Computed values

When the gas-phase ligand exchange Hf(N(CH3)2)4 + AlH(CH3)2 → HfH(N(CH3)2)3 + Al(N(CH3)2)(CH3)2 is calculated with ωB97X-D3(BJ), the d(Hf–H) of the new bond in the first product is 1.90 Å, the Hf-H Mayer BO (bond formed, product 1) is 0.98, the partial atomic charge (Hirshfeld) on Hf in product 1 is 0.61 e, the r(Al–N) for the bond formed in the second product is 1.78 Å, the Mayer bond index for the Al-N bond formed in the second product is 1.14 and the net charge on Al in the second product from Hirshfeld population analysis is 0.57 e. We ran ωB97X-D3(BJ) on gas-phase ligand exchange between HfHF3 and SiH4 to form HfH2F2 and SiH3F and found that its d(Hf–H) of the new bond in the first product is 1.85 Å, its Hf-H Mayer BO (bond formed, product 1) is 0.97, its partial atomic charge (Hirshfeld) on Hf in product 1 is 0.87 e, its r(Si–F) for the bond formed in the second product is 1.61 Å, its Mayer bond index for the Si-F bond formed in the second product is 1.06 and its net charge on Si in the second product from Hirshfeld population analysis is 0.43 e. When gas-phase ligand exchange between HfH3F and SiH4 to form HfH4 and SiH3F is calculated with ωB97X-D3(BJ), the d(Hf–H) of the new bond in the first product is 1.85 Å, the Hf-H Mayer BO (bond formed, product 1) is 0.96, the partial atomic charge (Hirshfeld) on Hf in product 1 is 0.76 e, the r(Si–F) for the bond formed in the second product is 1.61 Å, the Mayer bond index for the Si-F bond formed in the second product is 1.06 and the net charge on Si in the second product from Hirshfeld population analysis is 0.43 e.